Computed values

With DFT-r2SCAN, we obtain for CaNi2Si [P63/mmc, No. 194] a root-mean-square displacement of Ca along one axis at 0 K of 0.055 angstrom, a root-mean-square displacement of Ni along one axis at 0 K of 0.043 angstrom and a root-mean-square displacement of Si along one axis at 0 K of 0.051 angstrom.